According to DFT (PBEsol), Cs$_2$WO$_4$ (cesium tungstate) (I$\bar{4}$2m, #121) has a bulk modulus K of 15 GPa.
According to DFT (r2SCAN), CdPb$_3$Se$_4$ (C2/m, #12) (-0.75% biaxial strain in the (010) plane) has a lowest zone-center optical phonon frequency (negative if imaginary) of 45.06 cm^-1.
According to hybrid DFT (HSE06), InBAl2Sb4 (I-4) has a ΔE$_f$ of -0.02 eV atom⁻¹.
According to hybrid DFT (HSE06), Al$_9$WNbZr (Fmm2, #42) has a ΔE$_f$ of -0.41 eV atom⁻¹.